Simulation summary

We ran HSE on GaCd$_2$AgSe$_2$S$_2$ [#42] (remark: doubtful: it includes the strain energy of another functional's geometry) and found that its ΔE$_{mix}$ vs. I$\bar{4}$2m AgCd$_2$GaS$_4$ and I$\bar{4}$2m AgCd$_2$GaSe$_4$ is 6.161 meV atom⁻¹. We ran HSE on GaCd$_2$AgSeS$_3$ [#8] (remark: doubtful: it includes the strain energy of another functional's geometry) and found that its ΔE$_{mix}$ vs. I$\bar{4}$2m AgCd$_2$GaS$_4$ and I$\bar{4}$2m AgCd$_2$GaSe$_4$ is 3.521 meV atom⁻¹.